Calculated properties

Task: estimate the rev-vdW-DF2 result for Al(CH$_{3}$CH(CH$_{2}$)CH$_{3}$)3(ads) on Ni$_{2}$Al$_{3}$(10$\bar{1}$1) (Al termination) (remark: some starts fell apart, so it may be short-lived).
Answer: shortest aluminum-aluminum bond from adsorbate to surface 2.87 Å, nearest-neighbour C_ads–Al_surf distance 2.26 Å, max. Al-C bond length (adsorbate) 2.21 Å and maximum C-C bond length within the adsorbate 1.55 Å